Calculated properties

amorphous In-Ga oxide (In:Ga = 1:2), O atom (bonded to 3 Ga at 1.83 to 2.13 Å), defect-free, quenched sample 7; r²SCAN with semicore states (remark: such values missed their lab check; a learned potential made the glass); ¹⁷O C_Q: 5.68 MHz
β-Ga2O3 [C2/m], pair made of a H interstitial and a substitutional Li impurity at the Ga site, charge 0, spin 1/2, on the Ga site with 4 O at a mean 1.84 Å, about C1 symmetry, nucleus: Li with 4 O at 1.79 to 2.01 Å, part of the defect, 1.9 Å from the atom with the most spin; HSE06 (remark: the sign means little, as η is near 1); e²qQ/h for ⁷Li: 0.21 MHz; asymmetry parameter η: 1
diamond (C), pair made of Sn at a substitutional site and Mg at a substitutional site, charge +1, spin 1/2, about Cs symmetry, nucleus: C with 4 C at 1.53 to 1.54 Å, 2.37 Å from the atom with the most spin, mean of 2 alike; DD-PBE0 on HSE06 geometries; ¹³C isotropic hyperfine parameter a_iso: 8.06 MHz; dipolar ¹³C hyperfine coupling constant T (A∥ = a_iso + 2T): 2.26 MHz; net spin within the atom's Voronoi cell: 0.015 electrons
wurtzite GaN, pair made of a N interstitial and a substitutional Fe impurity at the Ga site, charge state -1, total spin 3/2, point group approx. Cs; DD-PBE0 on HSE06 geometries; net spin magnetization summed over all Fe sites: 2.96 electrons; net spin magnetization summed over all Ga sites: 0.06 electrons; net spin magnetization summed over all N sites: -0.02 electrons
2H-AlN, pair made of a substitutional Ca impurity at the Al site and a substitutional Ca impurity at the Al site, charge -1, spin 1/2, about Cs symmetry, nucleus: Ca with 5 N at 2.17 to 2.81 Å, part of the defect, 2.27 Å from the atom with the most spin; PBEsol on HSE06 geometries; C_Q(⁴³Ca): -3.50 MHz; net spin within the atom's Voronoi cell: 0.012 electrons
gaseous RuO3, name: ruthenium trioxide; B2GP-PLYP-D3(BJ)//ωB97X-D3(BJ) (remark: not checked against measurements; spin-contaminated; this method's vertical and adiabatic electronic energies are in an impossible order, so at least one is poor); adiabatic electron affinity (EA_a): 2.44 eV
H interstitial in amorphous In-W-Zn-O (In:W:Zn = 3:1:2), number of atoms: 155, sample index: 2, Fermi level: CBM, reference: ½H2; DD-PBE0 (remark: a learned potential made the glass; the activation energy is too high, to judge by measurements on In-Ga-Zn oxides); combined formation (lowest) and long-range migration energy, E_f + E_b, in the +1 charge state: 0.96 eV
4H-SiC, pair made of a substitutional N impurity at the C site and a substitutional Mg impurity at the Si site, 4H polytype, charge +1, spin 1, on the hexagonal site of C and the quasi-cubic site of Si, about Cs symmetry, nucleus: C with 3 Si at 1.85 to 1.86 Å and 1 Mg at 2.14 Å, 3.4 Å from the atom with the most spin; PBEsol on HSE06 geometries; ¹³C isotropic hyperfine parameter a_iso: 10.3 MHz; dipolar ¹³C hyperfine coupling constant T (A∥ = a_iso + 2T): 11.1 MHz; net spin within the atom's Voronoi cell: 0.250 electrons
SiCl4* → SiCl3* + Cl* step on Si-terminated t-MoSi2(112) at a N(CH3)2 precoverage of 4.0 nm⁻², supercell area of 1.24 nm²; rev-vdW-DF2 (remark: this method missed its lab check on clean surfaces' barriers; the barrier may be too low, as DFT didn't follow the whole path); reaction barrier measured from the adsorbed reactant: 0.89 eV; transition-state energy relative to the gas-phase reactant: 0.52 eV
bare Mo(110), Br atom (bonded to 3 Mo of the surface) of adsorbed atomic Br, coverage 0.89 per nm²; PBEsol ΔSCF on r²SCAN+rVV10 geometries; Br 3d5/2 core-level binding energy (CLBE, Fermi-level reference, aligned to one measured peak): 69.73 eV
reaction AlH3(N(CH3)3)* → AlH2(N(CH3)3)* + H* on Al-terminated θ-CuAl2(001) precovered with 1.1 hfac per nm², 1.83 nm² cell, hfac: hexafluoroacetylacetonate; optB88-vdW//rev-vdW-DF2 (remark: the same calculation in rev-vdW-DF2 missed its lab check on clean surfaces' barriers); reaction barrier measured from the adsorbed reactant: 0.41 eV; transition-state energy relative to the gas-phase reactant: -1.57 eV
an O vacancy near the interface of amorphous Hf0.5Zr0.5O2 on amorphous SiO2, 1.2 Å into the amorphous Hf0.5Zr0.5O2 from interface 1; TASK (remark: one site in one model; a metastable level in HSE06; the same calculation in HSE06 missed its lab check); trap energy E_T − E_V for the +1/0 transition, with respect to the a-Hf0.5Zr0.5O2 valence band: 3.44 eV
clean Cu(111) surface, C atom (bonded to 3 C and As) of intact adsorbed AsH2(tBu), surface coverage 1.14 nm⁻²; RPBE ΔSCF on r²SCAN+rVV10 geometries (remark: not checked against measurements; the hole is probably overscreened in this small cell); core-level C 1s binding-energy shift (relative to C bonded to 3 C and As in gaseous AsH2(tBu), after adding the adsorbate-free surface's work function): -0.82 eV
the gas-phase reaction Ru(tmm)(CO)2 + C6H5OH → RuH(OC6H5)(tmm)(CO)2, second reactant: a molecular model of a phenolic hydroxyl; surface modeled: an oxidised carbon mask, or a resist; tmm: trimethylenemethane; PW6B95-D3(BJ)//ωB97X-D3(BJ) (remark: not checked against measurements; a species has a lower, rearranged form; a species is a high-lying triplet, not what would really form); heat of reaction ΔH at 298 K: 139.5 kJ/mol
Sc in place of one Co atom 4.3 Å below the Co/Si-terminated CoSi(100) surface; RPBE on rescaled rev-vdW-DF2 geometries (remark: the same calculation in rev-vdW-DF2 missed its lab check on pure metals; the clean slab may be magnetic); formation energy of substitutional Sc on the Co site, referenced to solid Sc and ferromagnetic solid Co: 2.10 eV
amorphous In-Ga-Zn oxide (In:Ga:Zn = 1:4:1), Ga atom (bonded to 5 O; to 4 O without the defect; 4.00 Å from the defect) at interstitial H (charge -1; as H on metal; nearest metals Zn at 1.7 Å, Zn at 1.7 Å, Ga at 2.6 Å, Ga at 3.1 Å and In at 3.3 Å); r2SCAN (remark: such values missed their lab check; a learned potential made the glass; usually not the lowest form at this charge); nuclear quadrupole coupling constant C_Q of ⁷¹Ga: -12.7 MHz; electric field gradient asymmetry parameter: 0.59
tungsten carbide W2C [P-31m], vacancy-mediated migration of Re, substitutional on the W site, paired with a W vacancy, chemical potentials limited by the elemental phases or spontaneous vacancy formation, competing compounds neglected; RPBE on r²SCAN geometries (remark: the same calculation in r2SCAN missed its lab check; diffusion in real samples may be far faster); E_a for diffusion, equilibrium c_v, W-rich: 3.88 eV; E_a for diffusion, equilibrium c_v, C-rich: 3.82 eV
zincblende GaP, pair made of a substitutional S impurity at the P site and a substitutional N impurity at the P site, charge 0, spin 1/2, about Cs symmetry, nucleus: P with 4 Ga at 2.35 to 2.43 Å, 2.43 Å from the atom with the most spin, mean of 2 alike; r²SCAN on HSE06 geometries (remark: this charge is never the stable one); net spin within the atom's Voronoi cell: 0.045 electrons
InSb:Se (F-43m, N_Se = 4.5×10²⁰ cm⁻³, 3.12% of Sb sites), periodically arranged neutral impurities, cell dimensions from r2SCAN+rVV10 for the undoped crystal, no spin-orbit interaction; r2SCAN (remark: not checked against measurements; the doped cell's gap is inverted); root-mean-square matrix element for electron scattering by dopants, multiplied by the cell volume, at wavevector transfer 0.83 Å⁻¹ and 0.74 eV from the band edge: 230 eV Å³
the reaction Al(CH3)(Cp)* → Al(Cp)* + CH3* on Al/Cu-terminated η2-CuAl(001) (axes b < c < a); rev-vdW-DF2 (remark: this method puts whole depositions too far uphill); reaction energy with each species adsorbed separately: 0.01 eV
initially bare β-Si3N4(10-10), then modified (added HF: 6.8 per nm²), recoil ejection of SiF2 from the surface, SiF2 with 2 Si-N bonds to the surface given 13.9 eV of translational energy straight out along the normal, its Si starting 2.26 Å under the highest atom, single run in a 1.32 nm² cell at 0 K; r²SCAN molecular dynamics; increase in potential energy at t = 8.44 fs: 2.03 eV; increase in potential energy at t = 17.39 fs: 4.93 eV; increase in potential energy at t = 30.89 fs: 8.84 eV; increase in potential energy at t = 50.39 fs: 10.82 eV; increase in potential energy at t = 80.39 fs: 10.75 eV; increase in potential energy at t = 113.39 fs: 10.07 eV
reaction 12/5 Ti5Si3(s) + Ti(CH3)Cl3(g) → 9/5 Ti5Si4(s) + 3/2 TiCl2(s) + 3/2 TiH2(s) + TiC(s); optB88-vdW//rev-vdW-DF2 (remark: this method missed its lab check, putting depositions too far uphill); electronic energy of reaction: -3.82 eV; ΔG at 200 °C with each gas at 1 bar: -2.49 eV; ΔG at 300 °C with each gas at 1 bar: -2.19 eV; ΔG at 400 °C with each gas at 1 bar: -1.90 eV
gas-phase dissociative electron attachment e⁻ + AlMe2(OCH2CF3) → AlMe2 + OCH2CF3⁻; CCSD(T)//ωB97X-D3(BJ) (remark: not checked against measurements); minimum energy thermochemically required for the reaction at 0 K: 2.76 eV
bare Co(0001), band of the antisymmetric Co-O stretch of O bonded to three Co (2 modes per cell) at the reacting site after the step MoO2Cl2 → MoOCl2* + O*, 0.8 nm² cell; r²SCAN+rVV10 (remark: such values missed their lab check in r2SCAN+rVV10; the product may have lower forms); mean harmonic wavenumber weighted by IR intensity: 439 cm^-1